Computed values

## gas-phase dissociative ionization e⁻ + SnH2(OMe) → SnH2⁺ (as loosely held pieces) + OCH3 + 2 e⁻
CCSD(T)//ωB97X-D3(BJ) results
remark: not checked against measurements
thermochemical threshold Eth(0 K): 9.95 eV

## electron-impact ion-pair formation from gas-phase Mo(CO)(PH3) producing Mo(PH3)⁻ and CO⁺
CCSD(T)//ωB97X-D3(BJ) results
remark: not checked against measurements; some of this molecule's thresholds have a large triples correction; a ground state's spin is unsure; the neutral has a lower form
thermochemical threshold Eth(0 K): 14.84 eV